Calculated properties

Compound; Case; Method; Remark; Result
(CH₃)₃CNH₂* → CH₃C(CH₂)(CH₃)NH₂* + H* on Ru(0001) precovered with 2.9 tmm nm⁻²; 1.02 nm² cell, tmm: trimethylenemethane; harmonic transition-state theory on RPBE//rev-vdW-DF2; "may be too fast, as any rise to the separated fragments isn't counted; the reactant is unbound in this method, so this means little"; "log10 of the forward rate constant in s⁻¹ at 200 °C -18.5; log10 of the forward rate constant in s⁻¹ at 300 °C -13.5; log10 of the forward rate constant in s⁻¹ at 400 °C -10.0"
carbon-depositing step CCHCHCHC* → CHCHCHC* + C* on the (100) face of rhodium; -; harmonic transition-state theory on RPBE//rev-vdW-DF2; -; "log10 of the forward rate constant in s⁻¹ at 200 °C 1.5; log10 of the forward rate constant in s⁻¹ at 300 °C 3.5; log10 of the forward rate constant in s⁻¹ at 400 °C 5.0; lg(k_rev/s⁻¹) at 300 °C, site-normalised, unit coverages 0.7"
CH₂CHCHC(ads) → CHCHCHC(ads) + H(ads) on the Ir(100) surface; -; harmonic transition-state theory on optB88-vdW//rev-vdW-DF2; the same calculation in rev-vdW-DF2 missed its lab check on barriers; "log10 of the forward rate constant in s⁻¹ at 200 °C 10.5; log10 of the forward rate constant in s⁻¹ at 300 °C 10.9; log10 of the forward rate constant in s⁻¹ at 400 °C 11.2; lg(k_rev/s⁻¹) at 300 °C, site-normalised, unit coverages 7.2"
adsorbed SiH₃CH₃ splitting into adsorbed CH₃ and adsorbed SiH₃ on the Si-terminated (111) facet of CoSi₂, precovered with 3.6 CO nm⁻²; 1.12 nm² cell; harmonic transition-state theory on optB88-vdW//rev-vdW-DF2; the same calculation in rev-vdW-DF2 missed its lab check on clean surfaces' barriers; "log10 of the forward rate constant in s⁻¹ at 200 °C -7.3; log10 of the forward rate constant in s⁻¹ at 300 °C -4.0; log10 of the forward rate constant in s⁻¹ at 400 °C -1.8; lg(k_rev/s⁻¹) at 300 °C, site-normalised, unit coverages -5.7; log10 of the probability of reaction per impinging gas molecule at 300 °C, provided the layer does not block it -15.5"
*CH₃CH(CH₃)OH → *CH₃CH(CH₂)OH + *H on CO*-precovered Mo(110), 10.7 CO* nm⁻²; 1.12 nm² cell; harmonic transition-state theory on r2SCAN+rVV10//rev-vdW-DF2; "the same calculation in rev-vdW-DF2 missed its lab check on clean surfaces' barriers; may be too fast, as any rise to the separated fragments isn't counted"; "log10 of the forward rate constant in s⁻¹ at 200 °C 3.0; log10 of the forward rate constant in s⁻¹ at 300 °C 4.2; log10 of the forward rate constant in s⁻¹ at 400 °C 5.0; log10 of the probability of reaction per impinging gas molecule at 300 °C, provided the layer does not block it -9.6"
the reaction SiBr2I2* → SiBrI2* + Br* on Si-terminated HfSi(210) (axes b < c < a); -; harmonic transition-state theory on rev-vdW-DF2; "this method missed its lab check on barriers; an adsorbate has partly split; it probably has a faster way to split"; "log10 of the forward rate constant in s⁻¹ at 200 °C 10.5; log10 of the forward rate constant in s⁻¹ at 300 °C 10.8; log10 of the forward rate constant in s⁻¹ at 400 °C 11.0"
CH₃OH* → CH₂OH* + H* step on the (101) face of Al/Cu-terminated θ-CuAl₂; -; harmonic transition-state theory on RPBE//rev-vdW-DF2; -; "log10 of the forward rate constant in s⁻¹ at 200 °C -6.4; log10 of the forward rate constant in s⁻¹ at 300 °C -3.1; log10 of the forward rate constant in s⁻¹ at 400 °C -0.8; lg(k_rev/s⁻¹) at 300 °C, site-normalised, unit coverages 1.1; log10 of the reactive sticking coefficient at 300 °C -17.5"
step in which adsorbed Al(C₂H₅)₃ and adsorbed NiCl₂ react to give adsorbed Al(C₂H₅)₃Cl and adsorbed NiCl on Al-terminated NiAl(100); -; harmonic transition-state theory on RPBE//rev-vdW-DF2; "close to its periodic image, so may depend on the cell's size; the barrier may be far too high, as the path may not begin at the reactant's lowest pose; only an estimate, as no saddle converged"; "log10 of the forward rate coefficient in s⁻¹ per surface site at 200 °C, for unit coverages of the reactants 5.5; log10 of the forward rate coefficient in s⁻¹ per surface site at 300 °C, for unit coverages of the reactants 6.7; log10 of the forward rate coefficient in s⁻¹ per surface site at 400 °C, for unit coverages of the reactants 7.5; lg(k_rev/s⁻¹) at 300 °C, site-normalised, unit coverages 4.2"
the reaction Hf(CH3)2Cp2* + H* → Hf(CH3)Cp2* + CH4* on Hf/N-terminated HfN(100); -; harmonic transition-state theory on optB88-vdW//rev-vdW-DF2; "the same calculation in rev-vdW-DF2 missed its lab check on barriers; an adsorbed state has a lower form, perhaps behind a barrier; further bonds break past the saddle"; "log10 of the forward rate coefficient in s⁻¹ per surface site at 200 °C, for unit coverages of the reactants -6.4; log10 of the forward rate coefficient in s⁻¹ per surface site at 300 °C, for unit coverages of the reactants -3.2; log10 of the forward rate coefficient in s⁻¹ per surface site at 400 °C, for unit coverages of the reactants -0.9"
the reaction Ti(CH3)2(Cp)* → Ti(CH3)(Cp)* + CH3* on Si/Ti-terminated C54-TiSi2(131) (axes a < b < c); -; harmonic transition-state theory on optB88-vdW//rev-vdW-DF2; the same calculation in rev-vdW-DF2 missed its lab check on barriers; "log10 of the forward rate constant in s⁻¹ at 200 °C 12.5; log10 of the forward rate constant in s⁻¹ at 300 °C 12.6; log10 of the forward rate constant in s⁻¹ at 400 °C 12.6; lg(k_rev/s⁻¹) at 300 °C, site-normalised, unit coverages 8.0"
reaction Ni(CH2CHCH2)(Cp)* → Ni(CH2CHCH2)* + (Cp)* on Ni/Si-terminated NiSi(010) (axes b < a < c); -; harmonic transition-state theory on r2SCAN+rVV10//rev-vdW-DF2; the same calculation in rev-vdW-DF2 missed its lab check on barriers; "log10 of the forward rate constant in s⁻¹ at 200 °C 10.1; log10 of the forward rate constant in s⁻¹ at 300 °C 10.6; log10 of the forward rate constant in s⁻¹ at 400 °C 10.9; lg(k_rev/s⁻¹) at 300 °C, site-normalised, unit coverages -5.9"